First-principles data

According to DFT (PBE), AlFe2 (Fd-3m) (remark: doubtful: it includes the strain energy of another functional's geometry) has a formation energy from the elements of -0.1 eV/atom.